DFT results

Crystal  System  Functional  net Bader charge of the adsorbate [e]  Adsorbate-induced work function change [eV]  Highest harmonic wavenumber of the adsorbate [cm⁻¹]
atomic H adsorbed on Mo(110) precovered with 2.7 CH2CHCH2 per nm²  1.12 nm² cell  rev-vdW-DF2  -0.47  -0.01  1120